With rev-vdW-DF2//r2SCAN+rVV10, we obtain for the reaction Mo(cht)(CO)3 → C10H7MoO3* + H* (by C-H scission, on the surface's metal atoms; Mo(cht)(CO)3 = tricarbonyl(cycloheptatriene)molybdenum) on distorted bare cubic TaN(100) surface (in-plane cell area 1.54 nm²) (remark: r2SCAN+rVV10 missed its lab check on barriers; a structure isn't fully relaxed; its electronic state is in doubt; the adsorbed molecule has a nearly broken bond; the ideal slab's distortion is peculiar to this cell) an activation barrier (from the adsorbed state) of 0.96 eV. Calculations on the reaction Ru(EtCp)2 → C14H17Ru* + H* (by C-H scission; Ru(EtCp)2 = bis(ethylcyclopentadienyl)ruthenium) at a full inhibitor layer of aniline (bound by aniline → C6H6N* + ½ H2; 3.3 per nm²) on bare Ru(10-10) (0.92 nm² cell) with rev-vdW-DF2//r2SCAN+rVV10 (remark: not checked against measurements; crowded by its periodic images; its electronic state is in doubt; r2SCAN+rVV10's magnetism here may be an artefact; the inhibitors move aside, over an unknown barrier) yield an activation barrier (from the adsorbed state) of 2.25 eV. Calculations on the reaction N-H* + Hf(NMe2)4 → N-Hf(NMe2)3* + HNMe2 (Hf(NMe2)4 = tetrakis(dimethylamido)hafnium) on aminated monoclinic HfO2(001), with 3.8 bridging NH2 and 3.8 bridging OH per nm² (1.06 nm² cell) with HSE06-D3(BJ)//r2SCAN+rVV10 (remark: r2SCAN+rVV10 missed its lab check on barriers; crowded by its periodic images; the slab has a lower form) yield an activation barrier (from the adsorbed state) of 0.61 eV. Calculations on the reaction Hf(NMe2)4 → C8H23HfN4* + H* (by C-H scission; Hf(NMe2)4 = tetrakis(dimethylamido)hafnium) on bare (110) face of tantalum (in-plane cell area 1.23 nm²) with r2SCAN+rVV10 (remark: this method missed its lab check on barriers) yield an activation barrier (from the adsorbed state) of 0.38 eV and a transition-state energy (relative to the separated reactants) of -3.13 eV. Calculations on the reaction AlH3(NMe3) → AlH3* + NMe3 (AlH3(NMe3) = trihydrido(trimethylamine)aluminium) on amorphous SiO2 with 4.1 OH per nm² (1.45 nm² cell) with ωB97M-V//r2SCAN+rVV10 (remark: r2SCAN+rVV10 missed its lab check on barriers; one patch of a glass that a learned potential made; the saddle may be that of another motion; the slab has a lower form) yield an activation barrier (from the adsorbed state) of 0.88 eV and a transition-state energy (relative to the separated reactants) of -0.26 eV. With optB88-vdW//r2SCAN+rVV10, we obtain for the reaction hexyne → C6H10* (in which the surface's O-H bond parts; hexyne = 3-hexyne) on amorphous-like RuO2 layer on Ru(0001) with 3.8 surface OH per nm² (modelling Ru's native oxide) (in-plane cell area 1.57 nm²) (remark: r2SCAN+rVV10 missed its lab check on barriers; its electronic state is in doubt; one patch of a glass that a learned potential made; the saddle covers only part of the step) an activation barrier (from the adsorbed state) of 0.82 eV and a transition-state energy (relative to the separated reactants) of -0.41 eV. With r2SCAN+rVV10, we obtain for the reaction Hf(MeCp)2Me(OMe) → Hf(MeCp)2(OMe)* + Me* (Hf(MeCp)2Me(OMe) = methoxo(methyl)bis(methylcyclopentadienyl)hafnium) on a-Al2O3 with 7.2 F/nm² (in-plane cell area 2.22 nm²) (remark: this method missed its lab check on barriers; a lower path may exist; a structure isn't fully relaxed; one patch of a glass that a learned potential made; the slab has a lower form) an activation barrier (from the adsorbed state) of 1.73 eV and a transition-state energy (relative to the separated reactants) of -0.49 eV. With optB88-vdW//r2SCAN+rVV10, we obtain for the reaction O-H* + RuCp2 → O-Ru(C5H5)* + CpH (RuCp2 = bis(cyclopentadienyl)ruthenium) on Si(100)-(2×1), with one OH and one H on each dimer, and every OH on the same side of the row (1.18 nm² cell) (remark: r2SCAN+rVV10 missed its lab check on barriers) an activation barrier (from the adsorbed state) of 2.05 eV and a transition-state energy (relative to the separated reactants) of 1.11 eV. Calculations on the reaction Si-H* + RuO4 → Si-(RuO4·H)* on Si0.5Ge0.5(100)-(2×1), with one H on each dimer atom (1.22 nm² cell) with rev-vdW-DF2//r2SCAN+rVV10 (remark: r2SCAN+rVV10 missed its lab check on barriers; a lower, reacted state exists; one random arrangement of the alloy) yield an activation barrier (from the adsorbed state) of 0.04 eV. With RPBE//r2SCAN+rVV10, we obtain for the reaction C2H5O* → C2H4 + OH* at a full inhibitor layer of ethanol (bound by EtOH → C2H5O* + ½ H2; 5.9 per nm²) on bare (110) face of molybdenum (in-plane cell area 1.54 nm²) (remark: r2SCAN+rVV10 missed its lab check on layers' densities and losses; the reference surface relaxed to a lower form) an activation barrier of 1.28 eV, a largest barrier from a minimum on the path itself of 1.71 eV, a reaction energy (to the adsorbed products) of 0.58 eV, a reaction energy (to the separated products) of 0.36 eV and a desorption energy of the gaseous product of -0.22 eV. Calculations on the reaction MoO2Cl2 → MoOCl2* + O* on Cu(100), with half a layer of Cl in fourfold hollows (c(2×2)) (1.01 nm² cell) with r2SCAN+rVV10 (remark: this method missed its lab check on barriers) yield an activation barrier (from the adsorbed state) of 1.90 eV and a transition-state energy (relative to the separated reactants) of 1.47 eV. With rev-vdW-DF2//r2SCAN+rVV10, we obtain for the reaction MoO2Br2 → MoO2Br2* (between the inhibitors) at a full inhibitor layer of butanethiol (bound by BuSH → C4H9S* + ½ H2; 6.1 per nm²), less one molecule per cell, on bare (110) face of tungsten (in-plane cell area 1.48 nm²) (remark: not checked against measurements; the adsorbed precursor is ionized, so this holds only at about one per cell; the inhibitors move aside, over an unknown barrier; the reference layer relaxed to a lower form; the top may be a constrained point on the way into the layer) an activation barrier (from the adsorbed state) of 0.67 eV. With r2SCAN+rVV10, we obtain for the reaction Ru(C6H6)(chd·H)* + H2 → Ru(chd·H)(H2)* + C6H6 on amorphous MoO3 with 4.1 OH per nm² (a model of molybdenum's native oxide), carrying the product of O-H* + Ru(C6H6)(chd) → O-Ru(C6H6)(chd·H)* (in-plane cell area 1.46 nm²) (remark: not checked against measurements; a lower path may exist; from a constrained structure, not a true saddle; its electronic state is in doubt; one patch of a glass that a learned potential made; the precursor's own reaction is doubtful) an activation barrier (from the adsorbed state) of 1.43 eV and a transition-state energy (relative to the separated reactants) of 1.29 eV. With r2SCAN+rVV10, we obtain for the reaction N-H* + Ru(dmbd)(CO)3 → N-Ru(CO)3(dmbd·H)* (Ru(dmbd)(CO)3 = tricarbonyl(2,3-dimethylbutadiene)ruthenium) on amorphous Si2N2O surface terminated with 1.7 NH2, 3.4 OH and 3.4 NH groups per nm² (in-plane cell area 1.18 nm²) (remark: this method missed its lab check on barriers; a lower path may exist; its edge-sharing tetrahedra may be unusually reactive; one patch of a glass that a learned potential made; the slab has a lower form) an activation barrier (from the adsorbed state) of 1.96 eV and a transition-state energy (relative to the separated reactants) of 1.12 eV. Calculations on the reaction Ru(tmm)(CO)3 → Ru(tmm)(CO)2* + CO (Ru(tmm)(CO)3 = tricarbonyl(trimethylenemethane)ruthenium) on TiN(111) capped with a complete NH layer in place of the next N layer (in-plane cell area 0.93 nm²) with optB88-vdW//r2SCAN+rVV10 (remark: r2SCAN+rVV10 missed its lab check on barriers) yield an activation barrier (from the adsorbed state) of 1.56 eV and a transition-state energy (relative to the separated reactants) of 0.98 eV. Calculations on the reaction Ru(EtCp)* + H2 → RuH* + EtCpH on Cu2O(100) with 5.6 bridging OH per nm² (a model of copper's native oxide), carrying the product of O-H* + Ru(EtCp)(dmpd) → O-Ru(EtCp)* + Hdmpd (1.43 nm² cell) with optB88-vdW//r2SCAN+rVV10 (remark: not checked against measurements; a spin crossing wasn't calculated; the precursor's own reaction is doubtful) yield an activation barrier (from the adsorbed state) of 1.13 eV, a transition-state energy (relative to the separated reactants) of 1.03 eV and a largest barrier from a minimum on the path itself of 1.06 eV. With optB88-vdW//r2SCAN+rVV10, we obtain for the reaction Ru(dmpd)* + H2 → RuH* + Hdmpd on amorphous Si3N4 with 4.3 NH2 and 4.3 NH per nm², carrying the product of N-H* + Ru(dmpd)2 → N-Ru(dmpd)* + Hdmpd (in-plane cell area 1.16 nm²) (remark: not checked against measurements; a spin crossing wasn't calculated; its edge-sharing tetrahedra may be unusually reactive; one patch of a glass that a learned potential made; the precursor's own reaction is doubtful; the saddle covers only part of the step; the slab has a lower form) an activation barrier (from the adsorbed state) of 0.60 eV and a transition-state energy (relative to the separated reactants) of 0.53 eV. With r2SCAN+rVV10, we obtain for the reaction C4H9S* → C4H9* + S* at a full inhibitor layer of butanethiol (bound by BuSH → C4H9S* + ½ H2; 7.0 per nm²) on bare Rh(111) (0.99 nm² cell) (remark: this method missed its lab check on layers' densities and losses; a lower path may exist; r2SCAN+rVV10's magnetism here may be an artefact) an activation barrier of 1.45 eV. With rev-vdW-DF2//r2SCAN+rVV10, we obtain for the reaction C4H9O3P* + H* → C4H10 + O3P* at a full inhibitor layer of butylphosphonic acid (bound by BuPO3H2 → PC4H10O3* + H*; 2.8 per nm²) on wurtzite CoO(0001) with 5.7 bridging OH per nm² (a model of cobalt's native oxide) (1.40 nm² cell) (remark: r2SCAN+rVV10 missed its lab check on layers' densities and losses; other bonds change too; this method nearly closes the oxide's gap) an activation barrier of 2.81 eV. With r2SCAN+rVV10, we obtain for the reaction Ru(acac)3 → Ru(acac)2* + acac* (Ru(acac)3 = tris(acetylacetonato)ruthenium) on bare (0001) face of cobalt (in-plane cell area 1.47 nm²) (remark: this method missed its lab check on barriers; crowded by its periodic images; from a constrained structure, not a true saddle; the adsorbed molecule has a nearly broken bond) an activation barrier (from the adsorbed state) of 0.27 eV. With HSE06-D3(BJ)//r2SCAN+rVV10, we obtain for the reaction Ge-H* + SiHCl3 → Ge-SiHCl2* + HCl on Ge(100)-(2×1), with one H on each dimer atom (1.28 nm² cell) (remark: r2SCAN+rVV10 missed its lab check on barriers) an activation barrier (from the adsorbed state) of 1.72 eV and a transition-state energy (relative to the separated reactants) of 1.25 eV. With rev-vdW-DF2//r2SCAN+rVV10, we obtain for the reaction MoOCl3* + H2 → MoHCl3(OH)* on amorphous Ta2O5 with 4.7 OH per nm², carrying the product of O-H* + MoOCl4 → O-MoOCl3* + HCl (1.27 nm² cell) (remark: not checked against measurements; one patch of a glass that a learned potential made; the precursor's own reaction is doubtful; the slab has a lower form) an activation barrier (from the adsorbed state) of 1.88 eV, a transition-state energy (relative to the separated reactants) of 1.80 eV and a reaction energy (from the separated reactants to the adsorbed products, with the surface annealed) of 0.59 eV. With ωB97M-V//r2SCAN+rVV10, we obtain for the reaction C2H5O* + H2O → EtOH + OH* at a full inhibitor layer of ethanol (bound by EtOH + OH* → C2H5O* + H2O; 4.5 per nm²) on hydroxylated monoclinic ZrO2(-111), with 4.5 bridging OH per nm² (1.33 nm² cell) (remark: r2SCAN+rVV10 missed its lab check on layers' densities and losses; a lower path may exist) an activation barrier (from the adsorbed state) of 1.00 eV and a transition-state energy (relative to the separated reactants) of -0.23 eV. Calculations on the reaction C6H6N* + H* → aniline at a full inhibitor layer of aniline (bound by aniline + OH* → C6H6N* + H2O; 3.3 per nm²) on hydroxylated hexagonal La2O3(0001), with 10.0 OH per nm² (1.20 nm² cell) with optB88-vdW//r2SCAN+rVV10 (remark: r2SCAN+rVV10 missed its lab check on layers' densities and losses; the slab has a lower form; the surface has many forms, and lower ones may exist) yield an activation barrier of 0.71 eV and a reaction energy (to the adsorbed products) of 0.36 eV. Calculations on the reaction Ru(C6H6)(chd·H)* + H2 → RuH(C6H6)* + chd·H2 on Ru(C6H6)(chd)-exposed amorphous TiO2 (4.1 OH·nm⁻²) carrying O-Ru(C6H6)(chd·H)* from reaction with O-H* (in-plane cell area 1.46 nm²) with rev-vdW-DF2//r2SCAN+rVV10 (remark: not checked against measurements; a lower path may exist; one patch of a glass that a learned potential made) yield an activation barrier (from the adsorbed state) of 1.11 eV and a transition-state energy (relative to the separated reactants) of 1.02 eV.